We ran r2SCAN meta-GGA on an O vacancy plus 2 H close to the interface between SiO2 and 4H-polytype SiC(11-20) (0.6 Å into the amorphous SiO2 from interface 1) (remark: one site in one model; the passivant doesn't stay bonded at the defect; this method missed its lab check) and found that its O-H bond length (charge state 0) is 0.965 Å, its harmonic O-H stretch wavenumber (charge state 0) is 3731 cm-1, its anharmonic O-H stretch wavenumber (charge state 0) is 3536 cm-1, its harmonic O-D stretch wavenumber (charge state 0) is 2716 cm-1 and its anharmonic O-D stretch wavenumber (charge state 0) is 2612 cm-1. We ran r2SCAN meta-GGA on oxygen vacancy with 2 incorporated hydrogen atoms near the interface of monoclinic HfO2(001) on amorphous SiO2 (2.0 Å into the amorphous SiO2 from interface 1) (remark: one site in one model; this method missed its lab check) and found that its O-H bond length (charge state +2) is 0.975 Å, its harmonic O-H stretch wavenumber (charge state +2) is 3597 cm-1, its anharmonic O-H stretch wavenumber (charge state +2) is 3401 cm-1, its harmonic O-D stretch wavenumber (charge state +2) is 2619 cm-1 and its anharmonic O-D stretch wavenumber (charge state +2) is 2514 cm-1. We ran r2SCAN meta-GGA on N_O-H complex near the a-Al2O3/a-In3GaZn2O8 interface (0.1 Å into the amorphous In3GaZn2O8 from interface 1) (remark: one site in one model; the passivant doesn't stay bonded at the defect; its depth differs with its charge; this method missed its lab check) and found that its O-H bond length (charge state +5) is 0.981 Å, its harmonic O-H stretch wavenumber (charge state +5) is 3419 cm-1, its anharmonic O-H stretch wavenumber (charge state +5) is 3137 cm-1, its harmonic O-D stretch wavenumber (charge state +5) is 2489 cm-1 and its anharmonic O-D stretch wavenumber (charge state +5) is 2342 cm-1.